Calculated properties

With r2SCAN, we obtain for ZrAl3-type Pd3In (I4/mmm) a mean Bader atomic volume of palladium of 16.4 Å^3 and a mean Bader atomic volume of indium of 14.6 Å^3.
With r2SCAN, we obtain for MnCu₂SiS₄ (#31) a mean Bader atomic volume of copper of 13.7 Å^3, a mean Bader atomic volume of manganese of 13.7 Å^3, a mean Bader atomic volume of silicon of 6.0 Å^3 and a mean Bader atomic volume of sulfur of 25.0 Å^3.
Calculations on C₄H₁₁NO₂ (#14) with r2SCAN+rVV10 yield a mean Bader atomic volume of carbon of 7.4 Å^3, a mean Bader atomic volume of hydrogen of 5.3 Å^3, a mean Bader atomic volume of oxygen of 15.6 Å^3 and a mean Bader atomic volume of nitrogen of 14.0 Å^3.
With r2SCAN+rVV10, we obtain for C₁₂H₈F₂N₂ (#14) a mean Bader atomic volume of carbon of 10.0 Å^3, a mean Bader atomic volume of hydrogen of 6.2 Å^3, a mean Bader atomic volume of nitrogen of 14.1 Å^3 and a mean Bader atomic volume of fluorine of 15.7 Å^3.
Calculations on ZnCuLa₂ (#123) with r2SCAN yield a mean Bader atomic volume of lanthanum of 25.0 Å^3, a mean Bader atomic volume of copper of 25.6 Å^3 and a mean Bader atomic volume of zinc of 26.1 Å^3.
With r2SCAN+rVV10, we obtain for C₁₂H₁₀CuIN₄ (#2) a mean Bader atomic volume of copper of 16.9 Å^3, a mean Bader atomic volume of carbon of 10.1 Å^3, a mean Bader atomic volume of nitrogen of 12.1 Å^3, a mean Bader atomic volume of hydrogen of 6.1 Å^3 and a mean Bader atomic volume of iodine of 54.5 Å^3.
Calculations on stannite-type copper magnesium tin sulfide with r2SCAN yield a mean Bader atomic volume of copper of 14.2 Å^3, a mean Bader atomic volume of magnesium of 6.4 Å^3, a mean Bader atomic volume of tin of 18.7 Å^3 and a mean Bader atomic volume of sulfur of 27.9 Å^3.
Calculations on HfAg₂RbBr₈ (#2) with r2SCAN+rVV10 yield a mean Bader atomic volume of rubidium of 29.4 Å^3, a mean Bader atomic volume of silver of 20.5 Å^3, a mean Bader atomic volume of hafnium of 12.4 Å^3 and a mean Bader atomic volume of bromine of 35.4 Å^3.